compound	system	functional	remark	energy of the transition state less that on the clean surface, both relative to the gas [eV]
SiHCl3* → SiCl3* + H* step on Co/Si-terminated CoSi(100) carrying 0.6 preadsorbed 1,4-diisopropyl-1,4-diazabutadiene (iPr-dad) ligands per nm²	1.56 nm² cell, iPr-dad: 1,4-diisopropyl-1,4-diazabutadiene	r²SCAN+rVV10//rev-vdW-DF2	the same calculation in rev-vdW-DF2 missed its lab check on clean surfaces' barriers; the energy of spin polarization is rev-vdW-DF2's; the slab's lower magnetic state isn't used; the clean surface's value is doubtful; the clean surface's cell may differ in width	-0.40
Ti(C6H6)2(ads) → Ti(C6H6)(ads) + C6H6(ads) on Si-terminated TiSi2(111) (C54 phase) precovered with 8.8×10¹⁴ Cl atoms/cm²	surface cell area 1.82 nm²	RPBE//rev-vdW-DF2	the layer has a lower arrangement that the search missed; the barrier may be far too high, as the path may not begin at the reactant's lowest pose; the surface itself rearranges; the layer rearranges into a higher form than its reference, and a lower one may exist; may include a further rebuilding of the surface; DFT didn't follow the whole path; it binds differently on the clean surface; the clean surface's value is doubtful	-0.52
the reaction WOF4* → WOF3* + F* on Si-terminated tetragonal WSi2(112) precovered with 6.4 Cl per nm²	1.24 nm² cell	optB88-vdW//rev-vdW-DF2	the same calculation in rev-vdW-DF2 missed its lab check on clean surfaces' barriers; the layer has a lower arrangement that the search missed; the surface itself rearranges; may include a further rebuilding of the surface; it binds differently on the clean surface; the clean surface's value is doubtful	0.69
reaction Ru(chd)(CO)3* → Ru(cyclo[CH2CHCHCHCHCH])(CO)3* + H* on Al-terminated RuAl(100) precovered with 1.9 CH3CH(CH2)CH3 per nm²	1.61 nm² cell, chd: 1,3-cyclohexadiene	optB88-vdW//rev-vdW-DF2	the same calculation in rev-vdW-DF2 missed its lab check on clean surfaces' barriers; it binds differently on the clean surface	0.18
SiH4* → SiH3* + H* step on Ni/Si-terminated NiSi(111) carrying 0.6 preadsorbed 1,4-diisopropyl-1,4-diazabutadiene (iPr-dad) ligands per nm²	1.54 nm² cell, iPr-dad: 1,4-diisopropyl-1,4-diazabutadiene	rev-vdW-DF2	this method missed its lab check on clean surfaces' barriers; the clean surface's cell may differ in width; the clean surface's value is doubtful; it binds differently on the clean surface	-0.08
SiCl4* → SiCl3* + Cl* step on Si-terminated t-MoSi2(112) at a C6H6 precoverage of 1.8 nm⁻²	surface cell area 1.65 nm²	rev-vdW-DF2	this method missed its lab check on clean surfaces' barriers; the clean surface's cell may differ in width	-0.30
reaction MoO2(acac)2* + H* → MoO2(acac)* + Hacac* on Mo(321) precovered with 7.8 H per nm²	1.67 nm² cell, Hacac: acetylacetone (enol), acac: acetylacetonate	RPBE//rev-vdW-DF2	the barrier may be far too high, as the path may not begin at the reactant's lowest pose; the clean surface was searched harder than the layer; DFT didn't follow the whole path; the clean surface's cell may differ in width; the clean surface's value is doubtful; it binds differently on the clean surface	0.88
the reaction Ir(PF3)* → Ir* + PF3* on Si-terminated IrSi(011) (axes b < a < c) precovered with 16.5 Si per nm²	1.57 nm² cell	rev-vdW-DF2	this method missed its lab check on clean surfaces' barriers; the surface itself rearranges; only an estimate, as no saddle converged; it binds differently on the clean surface	-1.90
reaction Sc(acac)3* → Sc(CH3C(O)CHC(CH2)O)(acac)2* + H* on Al/Sc-terminated Al3Sc(111) precovered with 4.9 CH3 per nm²	2.03 nm² cell, acac: acetylacetonate	optB88-vdW//rev-vdW-DF2	the same calculation in rev-vdW-DF2 missed its lab check on clean surfaces' barriers; it binds differently on the clean surface	1.75
the reaction IrF6* → IrF5* + F* on Al/Ir-terminated IrAl(110) precovered with 2.9 CH3CH(CH2)CH3 per nm²	1.02 nm² cell	RPBE//rev-vdW-DF2	the clean surface's value is doubtful	-0.39
elementary step Ir(acac)3* → Ir(CH3C(O)CC(CH3)O)(acac)2* + H* on Ir(211) with 2.2 Si nm⁻² preadsorbed	1.82 nm² cell, acac: acetylacetonate	optB88-vdW//rev-vdW-DF2	the same calculation in rev-vdW-DF2 missed its lab check on clean surfaces' barriers; the barrier may be far too high, as the path may not begin at the reactant's lowest pose; the clean surface was searched harder than the layer	0.62
TaI2(a) → TaI(a) + I(a) on Al-terminated Al3Ta(110) predosed to a coverage of 9.3 C atoms/nm²	surface cell area 1.4 nm²	r²SCAN+rVV10//rev-vdW-DF2	the same calculation in rev-vdW-DF2 missed its lab check on clean surfaces' barriers; the layer has a lower arrangement that the search missed; the surface itself rearranges; counts from the reactant's rearranged layer; the top may be too high, as its layer is in a higher form than the reactant's; the search may have missed a lower arrangement of the layer; may include a further rebuilding of the surface	-2.27